C interstitial at SiO₂/4H-SiC interfaces on the two polar faces, 2.1 Å into the amorphous SiO2 from interface 1, the Si face, (0001), of 4H-SiC against SiO2, bonded to 1 O at charge +2, bonded to 1 H + 1 O + 1 Si at charge -1; r²SCAN (remark: one site in one model; its rebonding leaves an atom further out short of a bond; the defect moves or rebonds away from this site; its depth differs with its charge; the same calculation in HSE06 missed its lab check); (+2/0) charge transition level above the VBM of 4H-SiC: 0.59 eV